Calculated properties

the Co1 Pt2 Sn3(10-10) surface (P63/mmc) was studied in RPBE (remark: on (10−10), next to Co and Sn), where its energy of O2's fragments side by side in RPBE equals -2.57 eV.

the Ag3 Ga1 Pt3(0001) surface (P-6m2) was studied in RPBE (remark: on the Pt3Ag side of (0001), next to Ag and Pt), where its energy of O2's fragments side by side in RPBE equals 0.27 eV.

Within RPBE, the Ni1 Pd2 Tc3(010) surface (P21/m) (remark: on (010), next to Tc) is found to have an energy of O2's fragments side by side in RPBE of -3.87 eV.

Within RPBE, the Co1 Pt2 Zn1(111) surface (P4/mmm) (remark: on (111), next to Co, Pt and Zn) is found to have an energy of O2's fragments side by side in RPBE of -2.90 eV.

Within RPBE, the (001) surface of CsRbAg2PdTe3 (P21/m) (remark: on (001), next to Ag, Rb and Te) is found to have an energy of O2's fragments side by side in RPBE of -2.02 eV.